orthorhombic YC (space group Cmcm, No. 63) | LDA | mean density of states in a window of roughly ±0.2 eV centred on EF 0.436 states/eV per atom | mean magnitude of the group velocity on the Fermi surface 4.790 10⁵ m/s
tetragonal BSi₂As (space group I-42d, No. 122), at 1.5 gigapascals | PET-OMAD-S (machine-learned potential) (remark: without LO-TO splitting) | highest Γ-point phonon frequency 767 1/cm